## double perovskite La2LiO6Sb
HSE06 results
formation energy from the elements: -2.70 eV per atom

## ordered Rb0.5Na0.5BeF3 (space group P-1, no. 2)
r²SCAN results
formation energy from the elements: -3.33 eV per atom

## Cs2HgSn (space group C2, no. 5)
r²SCAN results
formation energy from the elements: -0.32 eV per atom

## ordered NaHgOI0.5Cl0.5 (space group Pmma, no. 51)
PBE results
formation energy from the elements: -0.94 eV per atom

## Li4Pd3O8 (space group P4332), no spin
r²SCAN results
formation energy from the elements: -1.20 eV per atom

## F4RbSc (space group Cmc2_1, no. 36)
r2SCAN+rVV10 results
formation energy from the elements: -3.91 eV per atom

## Ba2Ca3Sb3 (space group P6_3/mcm, no. 193)
PBE results
formation energy from the elements: -0.95 eV per atom

## FeKO4Si (space group F-43m, no. 216)
r2SCAN+U+rVV10 results
formation energy from the elements: -2.34 eV per atom

## BrCl (bromine(I) chloride) (space group Cmcm, no. 63)
HSEsol results
formation energy from the elements: -0.04 eV per atom

## Cs2CuSb (space group Cmcm, no. 63)
HSEsol results
formation energy from the elements: -0.38 eV per atom

## AuRuF6 (space group P-1)
r²SCAN results
formation energy from the elements: -1.61 eV per atom

## GdHCl (space group R-3m)
r2SCAN+rVV10 results
formation energy from the elements: -1.65 eV per atom

## ordered Na0.5Li0.5SbO3 (space group P-31m, no. 162)
HSE06 results
formation energy from the elements: -1.64 eV per atom

## Mn5Ga2Cl12 (space group Pm)
r2SCAN+U+rVV10 results
formation energy from the elements: -1.40 eV per atom

## Lu13Ni6 (space group Im-3)
r²SCAN results
formation energy from the elements: -0.22 eV per atom

## Cr2V2N5 (space group I4/mmm)
r²SCAN results
formation energy from the elements: -0.85 eV per atom